First-principles data

Q: What does optB88-vdW give for CoCuNi [P4mm]?
A: The density of states within about 0.2 eV of the Fermi energy is 1.066 states/eV per atom, the spin polarization P close to the Fermi level is -66.51 % and the maximum spin magnetic moment on a single atom is 1.623 μ_B.

Task: estimate the DFT-HSE06 result for Nb4Ti [C2/m].
Answer: density of states within about 0.2 eV of the Fermi energy 1.122 states/eV per atom

Task: estimate the optB88-vdW result for CoNi2Si4W2 [Imm2] (remark: doubtful: it includes the strain energy of another functional's geometry).
Answer: E_form 0.0 eV atom⁻¹

Task: estimate the HSE12s result for a (110)-oriented GaIr2Ni5 surface [Fmmm] (film thickness 8.3 Å) (remark: doubtful: it includes the strain energy of another functional's geometry).
Answer: surface formation energy 1.9 J/m2

Task: estimate the BEEF-vdW result for Ag5CaLa4 [P4/mmm] (remark: doubtful: it includes the strain energy of another functional's geometry).
Answer: E_form -0.3 eV atom⁻¹

Task: estimate the DFT-HSE06 result for the (11-20) surface of Pb2SnSTe2 [P3m1] (6.6 Å film).
Answer: calculated smallest direct gap 1.254 eV

Q: What does vdW-DF-cx give for Se substituting for Te in V3Te2 [I4/mmm] (1 in 10) (remark: doubtful: it includes the strain energy of another functional's geometry)?
A: The substitutional energy is -0.8 eV.

Q: What does DFT-PBEsol give for the (001) surface of MgZnSi2O6 [C2/c] (9.9 Å film)?
A: The ionisation energy is 6.5 eV.

Q: What does DFT-r2SCAN give for a (010)-oriented As2Ca surface [P21/m] (film thickness 3.8 Å)?
A: The mean NN distance is 2.546 Å, the slab thickness between the outermost nuclei is 2.155 Å and the shortest nearest-neighbor distance is 2.371 Å.

Task: estimate the EV93 result for a nanosheet of CdSe3Zn2.
Answer: CBM depth below vacuum 3.3 eV

Task: estimate the DFT (LDA) result for a (110)-oriented InPd4Pt2 surface [C2/m] (film thickness 10.7 Å) (remark: doubtful: it includes the strain energy of another functional's geometry).
Answer: surface formation energy 2.2 J/m2

Task: estimate the DFT-HSE06 result for a (11-20)-oriented Hf2InN surface [R3m] (film thickness 9.6 Å).
Answer: vacuum work function 3.4 eV